First-principles data

Calculations on Ti4Nb2HgB10O2 (P-6m2) with r2SCAN yield an energy of formation of -1.23 eV per atom.
With r2SCAN, we obtain for La2GeTe (R-3m) a volume of 33.0 Å³ per atom.
With r2SCAN, we obtain for the (20-21) RePt surface (P-6m2) a surface energy of 2.66 J/m².
Calculations on Sr3Ge2Si2Te (I-42m) with r2SCAN+rVV10 yield a volume of 28.6 Å³ per atom.
With r2SCAN+U, we obtain for Sr5CaFe4O12 (Amm2) a net moment of 0.00 μB per atom.
With r2SCAN, we obtain for Co12Ni9Te4 (Pmm2) a volume of 13.6 Å³ per atom.
With r2SCAN, we obtain for the (100) surface of RhSiAsP (P21) a surface energy of 1.13 J/m².
With r2SCAN+rVV10, we obtain for BeAlO2(OH) (R3m) an energy of formation of -2.68 eV per atom.
With r2SCAN, we obtain for Er3Ni13B2 (P6/mmm) a shear modulus of 86 GPa and a Young's modulus of 222 GPa.
Calculations on the (011) Ca2VWO6 surface (P21/c) with r2SCAN+U yield a surface energy of 1.47 J/m².
With r2SCAN, we obtain for the (110) lead zirconate titanate 50/50 surface (I4mm) a surface energy of 0.90 J/m².
With r2SCAN+U+rVV10, we obtain for CuNi2(PO4)2 (P21/c) a volume of 10.7 Å³ per atom.
Calculations on Pd19Ga2Te30Br6 (P-1) with r2SCAN+rVV10 yield a density of 7.31 g/cm³, an energy above competing phases of 39 meV/atom, a cohesive energy of 3.46 eV/atom and a states at Fermi level of 0.43 per eV per atom.
Calculations on Zn2InGaO5 (R3m) with r2SCANh yield a volume of 11.6 Å³ per atom.
With r2SCAN, we obtain for TiGa2Ge (I4/mmm) a net moment of 0.00 μB per atom.
With r2SCAN+rVV10, we obtain for Ag2ScIn2TaS8 (P2221) a net moment of 0.00 μB per atom.
Calculations on Ni8Ti7TaO24 (R3) with r2SCAN yield a calculated band gap of 0.00 eV.
Calculations on RbLiSe (P4/nmm) with r2SCAN+rVV10 yield a bulk modulus of 26 GPa.
Calculations on V2W2O11 (C2/m) with r2SCAN+rVV10 yield a density of 5.49 g/cm³, an energy above competing phases of 27 meV/atom and a cohesive energy of 6.25 eV/atom.
With r2SCAN, we obtain for SrCa3Zr16C12N8 (R-3m) an energy of formation of -1.27 eV per atom.
With HSEsol, we obtain for Na2HSiTe3O12F (Cm) a net moment of 0.00 μB per atom.
Calculations on Al4P2I3Br3 (I-4) with PBE0 yield a calculated least direct gap of 3.84 eV, a density of 3.53 g/cm³ and an energy above competing phases of 63 meV/atom.
Calculations on Lu2SnO (Cmcm) with HSEsol yield a volume of 21.1 Å³ per atom.
Calculations on CaAl2ThO6 (Pmc21) with r2SCAN yield a net moment of 0.00 μB per atom.